First-principles data

HSE06 on r²SCAN+rVV10 geometries run on tetragonal (P42/nmc) ZrO2 co-doped with Gd on 6.25% and Ti on 3.12% of the cation sites, with compensating vacancies on 1.56% of the O sites, stress-free, one quasi-random Zr29Gd2TiO63 cell (remark: the same calculation in r2SCAN+rVV10 missed its lab check) finished: energy relative to the polar o-phase (Pca2_1) = -9.6 meV per formula unit
HSE06 on r²SCAN+rVV10 geometries run on tetragonal (P42/nmc) Hf0.5Zr0.5O2 with Ga on 6.25% of the cation sites and Ta on 6.25% of the cation sites, stress-free, one quasi-random Hf14Zr14Ga2Ta2O64 cell (remark: the same calculation in r2SCAN+rVV10 missed its lab check) finished: energy relative to the polar o-phase (Pca2_1) = 16.7 meV per formula unit
r²SCAN run on tetragonal (P42/nmc) HfO2 co-doped with La on 12.5% and Ti on 6.25% of the cation sites, with compensating vacancies on 3.12% of the O sites, stress-free, one quasi-random Hf26La4Ti2O62 cell (remark: the same calculation in r2SCAN+rVV10 missed its lab check; the polar phase is strongly distorted; the tetragonal cell is distorted, and is tetragonal only on average) finished: energy relative to the polar o-phase (Pca2_1) = -16.3 meV per formula unit
LDA run on antipolar Pbca ZrO2 co-doped with 3.12% Gd and 3.12% Ga on the cation sublattice and charge-compensated by 1.56% vacancies on the O sublattice, stress-free, one quasi-random Zr30GdGaO63 cell (remark: not checked against measurements) finished: energy relative to the polar o-phase (Pca2_1) = -11.0 meV per formula unit
PBEsol run on 12.5 cat.% Mo-doped tetragonal Hf0.5Zr0.5O2 (P42/nmc) with compensating vacancies on 6.25% of cation sites, stress-free, one quasi-random Zr14Hf12Mo4O64 cell (remark: the same calculation in r2SCAN+rVV10 missed its lab check; the tetragonal cell is distorted, and is tetragonal only on average) finished: energy relative to the polar o-phase (Pca2_1) = -24.7 meV per formula unit
r²SCAN run on vacancy-compensated Co-doped HfO2 (monoclinic, P21/c) with 6.25% Co on cation sites and 3.12% vacancies on O sites, stress-free, one quasi-random Hf30Co2O62 cell (remark: not checked against measurements) finished: energy relative to the polar o-phase (Pca2_1) = -66.1 meV per formula unit
LDA run on tetragonal Hf0.5Zr0.5O2:Sn (P42/nmc, Sn at 6.25% of cations), stress-free, one quasi-random Hf15Zr15Sn2O64 cell (remark: the same calculation in r2SCAN+rVV10 missed its lab check) finished: energy relative to the polar o-phase (Pca2_1) = 37.1 meV per formula unit
r²SCAN run on antipolar orthorhombic (Pbca) HfO2 with Al on 12.5% of the cation sites and compensating vacancies on 3.12% of the O sites, with the dopants filling adjacent cation planes in turn, normal to the polar phase's c axis, stress-free, Hf28Al4O62 cell (remark: not checked against measurements) finished: energy relative to the polar o-phase (Pca2_1) = 20.2 meV per formula unit
r²SCAN run on orthorhombic HfO2 (Pbcn, nonpolar) with cation substitution levels of 3.12% Gd and 3.12% Sc and a compensating O-site vacancy fraction of 1.56%, stress-free, one quasi-random Hf30GdScO63 cell (remark: not checked against measurements) finished: energy relative to the polar o-phase (Pca2_1) = 42.3 meV per formula unit
LDA run on Co-doped antipolar orthorhombic Pbca ZrO2 with 3.12% Co on the cation sites and 1.56% charge-compensating O vacancies on the O sites, stress-free, one quasi-random Zr31CoO63 cell (remark: not checked against measurements) finished: energy relative to the polar o-phase (Pca2_1) = -10.1 meV per formula unit
r²SCAN run on antipolar orthorhombic (Pbca) HfO2 with Sc on 6.25% of the cation sites and Nb on 6.25% of the cation sites, stress-free, one quasi-random Hf28Sc2Nb2O64 cell (remark: not checked against measurements) finished: energy relative to the polar o-phase (Pca2_1) = -12.9 meV per formula unit
HSE06 on r²SCAN+rVV10 geometries run on monoclinic (P21/c) ZrO2 where Gd and Ga occupy 6.25% and 6.25% of the cation sites and compensating vacancies occupy 3.12% of the O sites, stress-free, one quasi-random Zr28Gd2Ga2O62 cell (remark: not checked against measurements) finished: energy relative to the polar o-phase (Pca2_1) = -43.4 meV per formula unit